According to harmonic transition-state theory on optB88-vdW//rev-vdW-DF2, the reaction Ru(cymene)(tmm)* → Ru(cyclo[C(CH(CH3)2)CHCHC(CH2)CHCH])(tmm)* + H* on Ru(0001) precovered with 5.0 H per nm² (1.59 nm² cell, cymene: p-cymene, tmm: trimethylenemethane) (remark: the same calculation in rev-vdW-DF2 missed its lab check on clean surfaces' barriers; the search may have missed a lower arrangement of the layer; any barrier to entering the layer is left out; may be too fast, as any rise to the separated fragments isn't counted) has a log₁₀ of the reaction probability per gas-surface collision at 300 °C, without blocking by the layer of 0.0.
According to harmonic transition-state theory on r2SCAN+rVV10//rev-vdW-DF2, the reaction Rh(acac)3* → Rh(CH3C(O)CHC(CH2)O)(acac)2* + H* on Rh(111) precovered with 5.7 CO per nm² (1.57 nm² cell, acac: acetylacetonate) (remark: the same calculation in rev-vdW-DF2 missed its lab check on clean surfaces' barriers; any barrier to entering the layer is left out; the slab's lower magnetic state isn't used; may be too fast, as any rise to the separated fragments isn't counted) has a log₁₀ of the reaction probability per gas-surface collision at 300 °C, without blocking by the layer of 0.0.
At the harmonic transition-state theory on r2SCAN+rVV10//rev-vdW-DF2 level, the dissociation of adsorbed HCOOH into adsorbed CHOH and O on Br-precovered Mo(110) (5.3 Br atoms per nm²) (1.12 nm² of surface per periodic cell) (remark: the same calculation in rev-vdW-DF2 missed its lab check on clean surfaces' barriers; the barrier may be too high, as the path starts above the reactants' lowest state; any barrier to entering the layer is left out) shows a log₁₀ of the reaction probability per gas-surface collision at 300 °C, without blocking by the layer of 0.0.
At the harmonic transition-state theory on RPBE//rev-vdW-DF2 level, the reaction Ir(EtCp)(cod)* → Ir(EtCp)* + cod* on Ir(111) precovered with 5.0 O per nm² (1.61 nm² cell, cod: 1,5-cyclooctadiene) (remark: the barrier may be too high, as the path starts above the reactants' lowest state; any barrier to entering the layer is left out; DFT didn't follow the whole path; may be too fast, as any rise to the separated fragments isn't counted) shows a log₁₀ of the reaction probability per gas-surface collision at 300 °C, without blocking by the layer of -28.3.